First-principles data

compound	space group	case	theory	result
NaLi6La4V8O24	Pmm2	(110) surface	DFT (r2SCAN)	surface energy σ 1.2 J m⁻²
Zr2SiO6	#14	-	DFT (r2SCAN)	mean atomic volume 11 Å³/atom
Sc2Mg2O5	#147	-	DFT (r2SCAN)	mean atomic volume 11 Å³/atom
In3C2	#11	-	PET-MAD, harmonic, on a structure that the potential relaxed and DFT didn't	lowest Γ-point optical phonon frequency from a machine-learned potential (negative if imaginary) -13 cm-1; highest zone-centre mode wavenumber from an ML force field neglecting LO/TO splitting 1548 cm-1; MLIP-predicted frequency of the softest cell-doubling mode (negative for an unstable mode) -13 cm-1; wavenumber of the largest imaginary mode from a machine-learned force field (written as negative, 0 if absent) -13 cm-1; MLIP maximum phonon frequency 1615 cm-1
CdSrCs2I6	#14	-	r²SCAN+rVV10	shear modulus μ 8 GPa; Young's modulus of elasticity 20 GPa
Y2CuFeO5	Pmn21	transition: Néel	HSE06 fit to orders	Curie–Weiss temperature ΘCW from a spin-model fit to HSE06 energies of magnetic orders -700 K
Mo2SiO5	#189	-	DFT (r2SCAN)	mean atomic volume 12 Å³/atom
InBiTe2	#166	-	rev-vdW-DF2	density 7.16 g/cm³; energy relative to the most stable decomposition products -13 meV atom⁻¹; density of states at the Fermi level 0.02 per eV per atom
OsCr2CsO6	#63	-	r²SCAN+U	computed energy band gap 1.6 eV
LiSn2N3	Cmc21	(110) surface	DFT (r2SCAN)	VBM depth below vacuum 5.6 eV
NbTiY	#6	-	DFT (r2SCAN)	formation energy per atom 0.1 eV atom⁻¹
Ni3Sb4	#10	spin-paired calculation	r²SCAN+rVV10	density 8.36 g/cm³; E_coh 3.91 eV atom⁻¹; density of states at the Fermi level 0.488 per eV per atom
Sn2AuNb	#2	-	DFT (r2SCAN)	total magnetic moment per atom 0.0 μB/atom
Bi2GeS5	P-1	-	r²SCAN+rVV10	density 5.52 g/cm³; energy relative to the most stable decomposition products 35 meV atom⁻¹; E_coh 3.46 eV atom⁻¹
Ca3La3B5O15	#186	-	r²SCAN0	total magnetic moment per atom 0.0 μB/atom
VMo	Imma	(001) surface	DFT (r2SCAN)	surface energy σ 2.9 J m⁻²